At the r2SCAN on HSE06 geometries level, the Ga-C pair (GaAl–CO) in α-Al2O3 (charge +3, spin 1/2, about C1 symmetry, nucleus: Ga with 5 O at 1.91 to 2.05 Å and 1 C at 2.12 Å, part of the defect, 2.12 Å from the atom with the most spin) (remark: the isotropic part lacks core polarization; in a test radical the isotropic part was over 25% off the all-electron value) shows an isotropic hyperfine parameter a(⁶⁹Ga) of 78.4 MHz and a ⁶⁹Ga anisotropic hyperfine parameter b (A∥ = a + 2b) of 18.0 MHz. At the RPBE//rev-vdW-DF2 level, the bond-breaking step MoOF4* → MoOF3* + fluorine adatom on molybdenum (110) with a preadsorbed C2H5 density of 3.6 nm⁻² (1.12 nm² cell) (remark: the barrier may be too high, as the path starts above the reactants' lowest state) shows a TS energy vs. gas-phase reactant of -0.97 eV and a transition-state destabilisation relative to the clean surface, both energies referenced to the gas (positive = less stable) of 0.67 eV. According to ωB97M-V/SMD//B3LYP-D4 with no outer waters, [Ir(C6H5N3)(OH)(H2O)4]²⁺ in aqueous solution (octahedral, singlet, ligand bound by 1 ring N, protonated at ring N; ligand, in any protonation state: benzotriazole) has a net atomic charge of iridium from intrinsic atomic orbitals of 1.33 e, an intrinsic atomic orbital charge on the benzotriazole ligand of 0.32 e, an average IAO charge per water ligand of 0.22 e, an IAO partial charge of the OH ligand of -0.54 e and a charge of the most positive hydrogen atom in the intrinsic atomic orbital basis of 0.452 e. According to LAK ΔSCF on r2SCAN geometries, a Ga atom (neighbours O at 1.82, 1.83, 1.85 and 1.88 Å; nearest metal Zn at 2.83 Å) in amorphous gallium-zinc oxide (1:1 Ga:Zn) (defect-free, quenched sample 7) (remark: not checked against measurements; a learned potential made the glass) has a Ga 2p chemical shift in binding energy, referenced to the average of all Ga sites in the defect-free film of 0.04 eV.